Calculated properties

InGaZnO4 (amorphous, quench rate = 270 K/ps), O atom (bonded to 1 In, 1 Ga and 1 Zn; 2.58 Å from the defect) at interstitial H (charge -1; as a hydroxyl; nearest metals Ga at 2.2 Å, Ga at 2.3 Å, Ga at 2.6 Å, Zn at 2.7 Å and Ga at 2.8 Å)
functional: r2SCAN
remark: not checked against measurements; a learned potential made the glass; metals trap two of the electrons, and in HSE06 such forms are almost never as stable as charge +1; includes a lasting rearrangement of the glass; without the cell's charged background, about 0.2 eV higher per unit of positive charge; with the core hole its sign may differ
O 1s binding energy shift without final-state effects, relative to the O average in the defect-free film: -0.08 eV
O 1s binding energy shift without final-state effects, relative to the same atom in the absence of the defect: 0.32 eV